formula  symmetry  method  remark  formation energy referenced to the R3̄m phases of K₂BaMo₂O₈ and K₂BaW₂O₈ [meV per atom]
K₂BaMoWO₈  R3m, rhombohedral  HSE06  doubtful: the cell and its end members may not have kept one structure  0.122